Relaxed structures from a DFT study of the reaction AlH(CH3)2* → AlH(CH3)* + CH3* on Al/Ni-terminated NiAl(110) precovered with 2.4 (Cp) per nm²

They can include metastable forms and reference structures, such as a clean host or a free molecule. Learned potentials proposed many of the starting structures, and made any amorphous part.

A slab (Al56C20H20Ni56), relaxed in rev-vdW-DF2 with the first 56 atoms held:
152
Lattice="14.112 0 0 -4.704 11.6418 0 0 0 22.5" pbc="T T F"
Ni 0 0 6
Ni 7.056 0 6
Al 4.704 0.832 6
Al 11.76 0.832 6
Ni 2.352 1.663 6
Ni 9.408 1.663 6
Al 0 2.495 6
Al 7.056 2.495 6
Ni 4.704 3.326 6
Ni 11.76 3.326 6
Al 2.352 4.158 6
Al 9.408 4.158 6
Ni 0 4.989 6
Ni 7.056 4.989 6
Al -2.352 5.821 6
Al 4.704 5.821 6
Ni 2.352 6.652 6
Ni 9.408 6.652 6
Al 0 7.484 6
Al 7.056 7.484 6
Ni -2.352 8.316 6
Ni 4.704 8.316 6
Al 2.352 9.147 6
Al 9.408 9.147 6
Ni 0 9.979 6
Ni 7.056 9.979 6
Al -2.352 10.81 6
Al 4.704 10.81 6
Ni 3.528 0 8.037
Ni 10.584 0 8.037
Al 1.176 0.832 8.037
Al 8.232 0.832 8.037
Ni 5.88 1.663 8.037
Ni 12.936 1.663 8.037
Al 3.528 2.495 8.037
Al 10.584 2.495 8.037
Ni 1.176 3.326 8.037
Ni 8.232 3.326 8.037
Al -1.176 4.158 8.037
Al 5.88 4.158 8.037
Ni 3.528 4.989 8.037
Ni 10.584 4.989 8.037
Al 1.176 5.821 8.037
Al 8.232 5.821 8.037
Ni -1.176 6.652 8.037
Ni 5.88 6.652 8.037
Al 3.528 7.484 8.037
Al 10.584 7.484 8.037
Ni 1.176 8.316 8.037
Ni 8.232 8.316 8.037
Al -1.176 9.147 8.037
Al 5.88 9.147 8.037
Ni -3.528 9.979 8.037
Ni 3.528 9.979 8.037
Al 1.176 10.81 8.037
Al 8.232 10.81 8.037
Al 11.762 0.842 10.005
Ni 9.398 1.708 10.028
Ni 4.722 3.291 10.022
Al 4.706 5.821 9.996
Al -0.015 7.475 10.004
Al 7.065 7.503 10.045
Ni -2.352 8.311 9.992
Al 9.422 9.154 10.014
Ni 9.391 11.635 10.008
Al 4.692 0.813 10.135
Ni 2.339 1.645 10.1
Al 0.008 2.507 10.08
Al 7.052 2.486 10.091
Ni 11.759 3.352 10.088
Al 2.332 4.145 10.065
Al 9.41 4.172 10.136
Ni 0.011 4.983 10.126
Ni 7.093 4.984 10.077
Al 11.744 5.813 10.089
Ni 2.341 6.635 10.052
Ni 9.407 6.635 10.103
Ni 4.707 8.331 10.117
Al 2.376 9.142 10.08
Ni 0.002 9.99 10.084
Ni 7.064 10.006 10.051
Al -2.349 10.812 10.08
Al 4.699 10.809 10.055
Ni 2.312 11.626 10.111
Ni 10.645 0.029 11.932
Ni 12.878 1.633 11.948
Ni 3.567 5.019 11.916
Ni 5.821 6.675 11.914
Ni 1.107 8.256 11.909
Ni 8.294 8.379 11.937
Al 8.283 0.801 12.018
Ni -1.13 6.655 11.962
Ni -3.575 9.948 11.973
Al 1.067 0.803 12.092
Al 3.537 2.537 12.056
Al 10.597 2.456 12.103
Ni 1.184 3.348 12.126
Ni 8.205 3.278 12.142
Al 5.847 4.209 12.052
Al 10.63 7.511 12.116
Al -1.22 9.107 12.102
Ni 3.628 9.944 12.086
Ni 3.379 0.019 12.164
Ni 5.893 1.697 12.154
Al -1.152 4.156 12.191
Ni 10.645 4.974 12.183
Al 1.204 5.851 12.229
Al 8.16 5.943 12.168
Al 3.5 7.465 12.189
Al 5.976 9.141 12.202
Al 1.21 10.698 12.158
Al 8.249 10.825 12.204
C 6.02 0.901 14.137
C 3.668 0.984 14.067
C 4.907 1.803 14.069
C 9.086 3.159 14.079
C 7.962 4.047 14.138
C 10.312 3.988 14.095
C -0.649 11.248 14.135
C 8.445 5.429 14.211
C 9.906 5.362 14.177
C 0.816 11.158 14.184
C 1.05 3.683 14.302
C 3.904 9.672 14.299
H 3.289 10.557 14.442
H 2.745 1.331 14.529
H 9.083 2.153 14.502
H 1.651 2.79 14.463
H 4.92 2.803 14.508
H 11.229 3.618 14.547
H 6.99 3.751 14.534
C 5.332 9.68 14.49
H 5.942 10.581 14.537
H 6.984 1.185 14.562
C -0.362 3.716 14.598
C 1.548 5.014 14.561
H 2.604 5.281 14.58
H 10.533 6.153 14.588
C 3.464 8.328 14.575
H -1.296 10.479 14.557
H -0.978 2.819 14.661
H 2.421 8.027 14.664
H 7.926 6.178 14.812
C 5.743 8.371 14.821
H 1.285 10.416 14.836
C 0.466 5.824 14.946
C 4.595 7.543 14.876
C -0.704 5.027 14.974
H 6.77 8.064 15.006
H 4.597 6.476 15.086
H -1.693 5.386 15.245
H 0.502 6.889 15.168
